Crystal  Symmetry  Case  Theory  Result
orthorhombic ordered InAs0.2Sb0.8  Imm2, #44  -  PBEsol  lowest zone-center optical phonon frequency (negative if imaginary) 34.45 cm⁻¹
orthorhombic CsI2Br  Pnma, #62  (001) surface, 4.8-Å-thick slab  PBEsol  calculated minimum direct energy gap 2.292 eV
orthorhombic Co3Si  Cmcm, #63  (001) surface, 3.6-Å-thick slab  PBEsol+DMFT  largest lasting magnetic moment of any d shell in the paramagnetic regime 1.530 μ_B; max. d-shell μ_inst 1.834 μ_B; quasiparticle mass renormalization 3.154
MgGa2GeN4  Amm2  -  mTASK  optical transition energy (median) 9.013 eV